Computed values

At the r2SCAN level, Y2Sc2As3S (space group Cmmm) shows a mean distance from Y to its 6 nearest neighbours of 2.806 Å.
According to r2SCAN, Y3LuB4 (space group Cm, monoclinic) has a mean distance from Y to its 6 nearest neighbours of 2.686 Å and a mean distance from Lu to its 6 nearest neighbours of 2.628 Å.